Simulation summary

| Compound | Functional | Remark | Γex per path for adatom exchange with a surface atom at 400 °C [s⁻¹] |
|---|---|---|---|
| lone Mo ad-atom on Cu(110) | transition-state theory on PBEsol with r²SCAN+rVV10's prefactor | the same calculation in r2SCAN+rVV10 missed its lab check on barriers; the adatom is metastable, as it's lower once it enters or rearranges the surface; functionals disagree on its spin; the prefactor is assumed, and may be tenfold off; only a scale, as the barrier is under 3 kT | 9.6e+10 |